DFT results

r2SCAN+rVV10 gives SiCH2Cl3 in P21/c a band centre from the valence band top (filled shells, Cl 3p) of -1.84 eV.
r²SCAN gives Y4C2SeS in P-6m2 a band centre from the valence band top (filled shells, S 3p) of -3.53 eV.
r2SCAN+rVV10 gives Sr<sub>3</sub>In<sub>2</sub>As<sub>4</sub> in C2/c a band centre from the valence band top (filled shells, As 4p) of -2.04 eV.
r2SCAN+rVV10 predicts that TlIrBr6 in C2/m has a band centre from the valence band top (filled shells, Br 4p) of -2.60 eV.
r2SCAN+U gives CsLiPuBr<sub>5</sub> in C2/c a band centre from the valence band top (filled shells, Br 4p) of -1.94 eV.
r²SCAN gives ErAsTe in Pnma a band centre from the valence band top (filled shells, Te 5s) of -11.32 eV, an electrons per atom (filled shells, Te 5p) of 4.4 and a band centre from the valence band top (filled shells, Te 5p) of -2.85 eV.
r2SCAN+rVV10 predicts that Ag2Hg7P8I6 in C2/m has a band centre from the valence band top (filled shells, I 5p) of -2.16 eV.
r2SCAN+U+rVV10 predicts that CsTlCoI<sub>4</sub> in P2<sub>1</sub>/m has a band centre from the valence band top (filled shells, Co 3d) of -3.54 eV, an electrons per atom (filled shells, I 5p) of 5.5 and a band centre from the valence band top (filled shells, I 5p) of -1.21 eV.
r2SCAN+rVV10 predicts that Ge<sub>4</sub>Te<sub>3</sub>S in P2/c has a band centre from the valence band top (filled shells, Te 5p) of -3.31 eV, an electrons per atom (filled shells, S 3p) of 4.4 and a band centre from the valence band top (filled shells, S 3p) of -3.91 eV.
r2SCAN+rVV10 gives SrErCuTe3 in Cmcm a band centre from the valence band top (filled shells, Te 5p) of -2.76 eV.
r2SCAN+rVV10 predicts that K<sub>2</sub>CaCeSe<sub>4</sub> in P2/m has a band centre from the valence band top (filled shells, Se 4p) of -1.18 eV.
r2SCAN+rVV10 gives RbTlBeCl<sub>4</sub> in P2<sub>1</sub>/m a band centre from the valence band top (filled shells, Cl 3p) of -1.45 eV.
r2SCAN+rVV10 gives Rb<sub>3</sub>SbS<sub>4</sub> in Pnma a band centre from the valence band top (filled shells, S 3p) of -1.14 eV.
r2SCAN+rVV10 predicts that Cs2MgPu2Se6 in C2/m has a band centre from the valence band top (filled shells, Se 4p) of -1.66 eV.
r2SCAN+U+rVV10 gives TlCoMnCl<sub>6</sub> in P1 a band centre from the valence band top (filled shells, Mn 3d) of -3.96 eV, an electrons per atom (filled shells, Cl 3p) of 5.5 and a band centre from the valence band top (filled shells, Cl 3p) of -2.50 eV.
r2SCAN+rVV10 gives KCrP<sub>2</sub>Se<sub>2</sub>S<sub>5</sub> in C2 a band centre from the valence band top (filled shells, Se 4p) of -2.05 eV, an electrons per atom (filled shells, S 3p) of 4.6 and a band centre from the valence band top (filled shells, S 3p) of -2.83 eV.
r2SCAN+rVV10 gives RbSmHgTe3 in Cmcm a band centre from the valence band top (filled shells, Te 5s) of -10.65 eV, an electrons per atom (filled shells, Te 5p) of 4.8 and a band centre from the valence band top (filled shells, Te 5p) of -1.88 eV.
r2SCAN+rVV10 gives Rb<sub>3</sub>GdI<sub>6</sub> in C2 a band centre from the valence band top (filled shells, I 5p) of -0.80 eV.
r2SCAN+rVV10 gives Y3Ag3TiSe8 in R-3m a band centre from the valence band top (filled shells, Se 4p) of -2.61 eV.
r2SCAN+rVV10 predicts that BaIn<sub>2</sub>P<sub>2</sub> in P6<sub>3</sub>/mmc has a band centre from the valence band top (filled shells, P 3p) of -2.92 eV.
r2SCAN+rVV10 gives CsLa2CuSe4 in Cmcm a band centre from the valence band top (filled shells, Cu 3d) of -1.51 eV, an electrons per atom (filled shells, Se 4p) of 4.8 and a band centre from the valence band top (filled shells, Se 4p) of -2.33 eV.
r2SCAN+rVV10 gives KBeInCl4 in P21/m a band centre from the valence band top (filled shells, Cl 3p) of -2.47 eV.
r2SCAN+rVV10 predicts that Rb<sub>6</sub>AlSb<sub>3</sub> in P2<sub>1</sub>/m has a band centre from the valence band top (filled shells, Sb 5p) of -1.08 eV.
r2SCAN+rVV10 predicts that ScAlTe<sub>3</sub> in Ama2 has a band centre from the valence band top (filled shells, Te 5p) of -2.35 eV.
r2SCAN+U gives Cs2PuI4Cl2 in C2/m a band centre from the valence band top (filled shells, I 5p) of -1.02 eV, an electrons per atom (filled shells, Cl 3p) of 5.4 and a band centre from the valence band top (filled shells, Cl 3p) of -2.20 eV.
r2SCAN+rVV10 gives K<sub>2</sub>InGa<sub>3</sub>I<sub>6</sub> in C2/m a band centre from the valence band top (filled shells, Ga 4s) of -3.84 eV, an electrons per atom (filled shells, Ga 4p) of 1.0, an electrons per atom (filled shells, I 5p) of 5.3 and a band centre from the valence band top (filled shells, I 5p) of -2.35 eV.
r²SCAN gives kesterite-type Cu<sub>2</sub>ZnSiSe<sub>4</sub> a band centre from the valence band top (filled shells, Se 4p) of -3.85 eV.
r²SCAN predicts that Cu<sub>2</sub>CdSiTeS<sub>3</sub> in Cm has a band centre from the valence band top (filled shells, Te 5s) of -11.58 eV, an electrons per atom (filled shells, Te 5p) of 4.7, a band centre from the valence band top (filled shells, Te 5p) of -3.01 eV, an electrons per atom (filled shells, S 3p) of 4.9 and a band centre from the valence band top (filled shells, S 3p) of -4.24 eV.
r2SCAN+rVV10 gives CsHg2AlS4 in I222 a band centre from the valence band top (filled shells, S 3p) of -1.60 eV.
r²SCAN gives KLiSiAs<sub>2</sub> in C2/m a band centre from the valence band top (filled shells, As 4p) of -2.78 eV.
r2SCAN+rVV10 predicts that Cs<sub>3</sub>Ta<sub>2</sub>Ni<sub>3</sub>S<sub>8</sub> in C2 has a band centre from the valence band top (filled shells, S 3p) of -3.67 eV.
r2SCAN+U+rVV10 gives KTlCoI<sub>4</sub> in P2<sub>1</sub>/m a band centre from the valence band top (filled shells, Co 3d) of -3.52 eV, an electrons per atom (filled shells, I 5p) of 5.5 and a band centre from the valence band top (filled shells, I 5p) of -1.22 eV.